{"compound": "triclinic SnPbGe2Si8", "space_group": "#1", "system": "-1.2% (010) biaxial strain", "method": "DFT-r2SCAN", "longest distance from Ge to its first shell of neighbours [Å]": 2.680, "strain normal to the (010) plane [%]": 0.692}
{"compound": "tetragonal Hf3Se2", "space_group": "#139", "system": "+1.5% strain applied along the [110] axis", "method": "r2SCAN+D3(BJ)", "remark": "without LO-TO splitting", "highest zone-center phonon [cm-1]": 202}